Relaxed structures from a DFT study of an adlayer of CH3O on Ir(100)

They can include metastable forms and reference structures, such as a clean host or a free molecule. Learned potentials proposed many of the starting structures, and made any amorphous part.

A slab (C14H42Ir80O14), relaxed in rev-vdW-DF2 with the first 48 atoms held:
150
Lattice="10.9144 0 0 0 10.9144 0 0 0 25" pbc="T T F"
Ir 0 0 6
Ir 2.729 0 6
Ir 5.457 0 6
Ir 8.186 0 6
Ir 0 2.729 6
Ir 2.729 2.729 6
Ir 5.457 2.729 6
Ir 8.186 2.729 6
Ir 0 5.457 6
Ir 2.729 5.457 6
Ir 5.457 5.457 6
Ir 8.186 5.457 6
Ir 0 8.186 6
Ir 2.729 8.186 6
Ir 5.457 8.186 6
Ir 8.186 8.186 6
Ir 1.364 1.364 7.929
Ir 4.093 1.364 7.929
Ir 6.822 1.364 7.929
Ir 9.55 1.364 7.929
Ir 1.364 4.093 7.929
Ir 4.093 4.093 7.929
Ir 6.822 4.093 7.929
Ir 9.55 4.093 7.929
Ir 1.364 6.822 7.929
Ir 4.093 6.822 7.929
Ir 6.822 6.822 7.929
Ir 9.55 6.822 7.929
Ir 1.364 9.55 7.929
Ir 4.093 9.55 7.929
Ir 6.822 9.55 7.929
Ir 9.55 9.55 7.929
Ir 0 0 9.859
Ir 2.729 0 9.859
Ir 5.457 0 9.859
Ir 8.186 0 9.859
Ir 0 2.729 9.859
Ir 2.729 2.729 9.859
Ir 5.457 2.729 9.859
Ir 8.186 2.729 9.859
Ir 0 5.457 9.859
Ir 2.729 5.457 9.859
Ir 5.457 5.457 9.859
Ir 8.186 5.457 9.859
Ir 0 8.186 9.859
Ir 2.729 8.186 9.859
Ir 5.457 8.186 9.859
Ir 8.186 8.186 9.859
Ir 1.389 1.343 11.786
Ir 6.826 1.338 11.825
Ir 4.093 1.386 11.815
Ir 9.548 1.374 11.812
Ir 1.361 4.061 11.792
Ir 4.095 4.129 11.82
Ir 6.838 4.1 11.829
Ir 9.56 4.111 11.815
Ir 1.348 6.834 11.785
Ir 4.076 6.809 11.818
Ir 6.833 6.811 11.831
Ir 9.557 6.814 11.826
Ir 1.392 9.538 11.819
Ir 9.543 9.55 11.81
Ir 4.099 9.557 11.8
Ir 6.824 9.562 11.859
Ir 10.843 10.91 13.589
Ir 2.739 0.005 13.733
Ir 5.536 0.019 13.701
Ir 8.176 0.007 13.748
Ir 0.003 2.723 13.697
Ir 2.725 2.741 13.671
Ir 5.491 2.741 13.675
Ir 8.211 2.735 13.735
Ir 2.75 5.445 13.657
Ir 10.882 5.445 13.66
Ir 5.418 5.492 13.699
Ir 8.188 5.455 13.708
Ir 10.897 8.144 13.718
Ir 2.761 8.176 13.68
Ir 5.426 8.238 13.718
Ir 8.181 8.177 13.731
O 1.064 0.116 15.218
O 4.1 2.575 15.21
O 1.418 8.481 15.198
O 9.616 2.436 15.286
O 1.457 2.871 15.282
O 6.822 3.027 15.264
O 1.3 5.484 15.275
O 4.045 7.872 15.301
O 6.79 8.004 15.274
O 9.548 8.353 15.332
O 4.261 0.003 15.353
O 5.667 5.611 15.635
O 8.888 0.013 15.701
O 8.372 5.5 15.663
H 6.551 1.08 15.909
H 3.48 4.382 15.964
H 6.336 9.901 15.975
H 10.012 4.3 16.111
C 4.141 3.55 16.226
C 6.781 2.075 16.307
H 5.158 3.912 16.29
C 6.889 8.999 16.271
H 7.924 9.287 16.341
H 0.011 9.641 16.335
H 2.393 1.355 16.354
C 9.696 3.298 16.403
H 2.29 7.083 16.43
C 1.446 7.757 16.41
H 3.104 9.353 16.378
C 1.688 2.163 16.486
H 9.878 6.651 16.501
H 0.541 7.198 16.487
C 3.912 8.638 16.485
C 0.632 10.521 16.461
C 1.224 5.111 16.645
C 9.483 7.667 16.57
C 4.351 0.382 16.718
H 3.921 6.136 16.651
H 4.831 9.15 16.7
H 7.748 2.049 16.789
H 0.962 4.083 16.781
C 5.005 6.035 16.777
H 4.369 1.452 16.87
H 0.752 1.778 16.869
H 8.718 3.377 16.869
C 7.799 5.378 16.923
H 8.45 7.576 16.891
H 0.018 0.358 16.959
H 7.133 4.512 17.03
C 8.668 0.105 17.073
H 6.044 2.385 17.059
H 10.371 2.86 17.149
H 2.187 5.303 17.145
H 5.409 6.993 17.125
H 1.503 10.321 17.106
H 2.075 2.854 17.248
H 3.838 3.114 17.192
H 0.457 5.693 17.18
H 7.238 6.272 17.224
H 6.542 8.594 17.238
H 5.265 10.886 17.178
H 3.698 7.979 17.338
H 10.018 8.261 17.331
H 1.501 8.444 17.266
H 3.499 10.89 17.284
H 7.611 0.092 17.401
H 9.119 1.025 17.497
H 5.185 5.31 17.601
H 9.158 10.175 17.601
H 8.627 5.269 17.66

A slab (C14H42Ir80O14), relaxed in rev-vdW-DF2 with the first 48 atoms held:
150
Lattice="10.9144 0 0 0 10.9144 0 0 0 25" pbc="T T F"
Ir 0 0 6
Ir 2.729 0 6
Ir 5.457 0 6
Ir 8.186 0 6
Ir 0 2.729 6
Ir 2.729 2.729 6
Ir 5.457 2.729 6
Ir 8.186 2.729 6
Ir 0 5.457 6
Ir 2.729 5.457 6
Ir 5.457 5.457 6
Ir 8.186 5.457 6
Ir 0 8.186 6
Ir 2.729 8.186 6
Ir 5.457 8.186 6
Ir 8.186 8.186 6
Ir 1.364 1.364 7.929
Ir 4.093 1.364 7.929
Ir 6.822 1.364 7.929
Ir 9.55 1.364 7.929
Ir 1.364 4.093 7.929
Ir 4.093 4.093 7.929
Ir 6.822 4.093 7.929
Ir 9.55 4.093 7.929
Ir 1.364 6.822 7.929
Ir 4.093 6.822 7.929
Ir 6.822 6.822 7.929
Ir 9.55 6.822 7.929
Ir 1.364 9.55 7.929
Ir 4.093 9.55 7.929
Ir 6.822 9.55 7.929
Ir 9.55 9.55 7.929
Ir 0 0 9.859
Ir 2.729 0 9.859
Ir 5.457 0 9.859
Ir 8.186 0 9.859
Ir 0 2.729 9.859
Ir 2.729 2.729 9.859
Ir 5.457 2.729 9.859
Ir 8.186 2.729 9.859
Ir 0 5.457 9.859
Ir 2.729 5.457 9.859
Ir 5.457 5.457 9.859
Ir 8.186 5.457 9.859
Ir 0 8.186 9.859
Ir 2.729 8.186 9.859
Ir 5.457 8.186 9.859
Ir 8.186 8.186 9.859
Ir 4.093 1.336 11.79
Ir 6.855 1.343 11.814
Ir 1.396 1.374 11.811
Ir 9.567 1.397 11.806
Ir 4.066 4.131 11.796
Ir 6.815 4.117 11.785
Ir 9.524 4.087 11.839
Ir 1.391 6.808 11.832
Ir 4.053 6.844 11.802
Ir 6.872 6.838 11.813
Ir 9.572 6.785 11.811
Ir 4.067 9.547 11.839
Ir 6.803 9.535 11.816
Ir 1.384 9.557 11.815
Ir 9.523 9.56 11.813
Ir 1.347 4.09 11.857
Ir 5.468 2.736 13.555
Ir 5.439 5.383 13.62
Ir 5.433 8.228 13.629
Ir 0.013 8.273 13.616
Ir 0.033 10.841 13.638
Ir 5.459 0.013 13.665
Ir 2.772 2.724 13.651
Ir 8.159 2.703 13.707
Ir 2.737 5.425 13.737
Ir 8.143 5.462 13.714
Ir 8.188 10.878 13.75
Ir 2.752 0.048 13.769
Ir 0.018 2.678 13.763
Ir 10.901 5.461 13.753
Ir 2.695 8.242 13.756
Ir 8.15 8.219 13.761
O 5.343 6.79 15.111
O 10.495 6.978 15.12
O 10.577 1.179 15.212
O 7.803 1.375 15.248
O 0.401 4.072 15.294
O 8.241 4.057 15.294
O 7.849 6.776 15.307
O 8.763 9.527 15.306
H 5.071 2.302 15.546
O 5.688 0.046 15.614
O 3.045 2.749 15.587
O 2.896 5.637 15.703
O 2.923 8.214 15.697
O 2.707 10.871 15.743
H 4.613 4.059 15.794
H 6.159 8.991 15.904
C 4.324 3.023 16.023
H 6.491 4.838 16.038
H 4.439 9.38 16.04
H 1.364 6.928 16.083
H 1.305 1.67 16.343
H 6.676 3.084 16.254
C 7.194 4.041 16.268
C 0.351 7.251 16.283
C 5.443 9.743 16.261
C 0.389 1.094 16.438
H 9.098 5.657 16.528
C 5.267 6.79 16.527
H 0.268 8.324 16.481
C 8.309 1.458 16.577
H 9.749 3.758 16.64
C 10.799 4.047 16.618
C 8.481 6.549 16.571
H 0.585 0.039 16.67
H 8.805 2.412 16.741
C 8.3 9.497 16.662
H 9.026 0.674 16.784
H 4.286 0.792 16.817
H 4.318 7.207 16.846
C 3.236 0.511 16.922
H 2.29 4.052 16.92
H 5.327 5.762 16.901
H 9.09 7.387 16.888
H 7.727 8.593 16.862
H 7.626 10.324 16.866
C 2.648 5.083 16.965
H 6.094 7.366 16.956
C 2.565 8.516 17.026
H 4.419 2.847 17.114
H 10.907 5.037 17.062
H 1.742 9.231 17.145
H 10.682 1.501 17.245
H 0.481 3.355 17.22
H 10.849 6.747 17.166
H 2.675 1.384 17.283
H 7.451 1.369 17.267
H 7.632 4.197 17.268
H 7.69 6.405 17.324
H 9.204 9.53 17.318
H 5.576 9.877 17.354
H 1.91 5.689 17.517
H 3.576 5.097 17.566
H 2.279 7.6 17.569
H 3.451 8.905 17.553
H 3.158 10.667 17.716
O 10.82 9.486 18.346
H 0.754 0.211 19.308
H 9.888 0.132 19.36
C 10.811 10.404 19.358
H 10.857 9.941 20.372
